Simulation summary

We ran r²SCAN+rVV10 on the reaction [C8H17S]* + HfCp(NMe2)3 → NMe2* + [C8H17S]Hf(C5H5)(NMe2)2 (HfCp(NMe2)3 = (cyclopentadienyl)tris(dimethylamido)hafnium) at a full inhibitor layer of 1-octanethiol (bound by OctSH + OH* → C8H17S* + H2O; 4.2 per nm²), less one molecule per cell, on amorphous HfO2 with 6.7 OH per nm² (1.19 nm² cell) (remark: not checked against measurements; from a constrained structure, not a true saddle; one patch of a glass that a learned potential made) and found that its TS energy relative to separated reactants is 0.37 eV and its energy barrier with respect to the adsorbed state is 1.27 eV.
When the reaction SiMe2(nOct)(NMe2) → C12H28NSi* + H* (by C-H scission, with the H going to the surface's N; SiMe2(nOct)(NMe2) = (dimethylamino)dimethyl(octyl)silane) on clean TiN(100) surface (supercell area of 1.78 nm²) is calculated with RPBE//r²SCAN+rVV10 (remark: not checked against measurements), the reaction energy to the adsorbed products, relative to the separated reactants is 2.50 eV.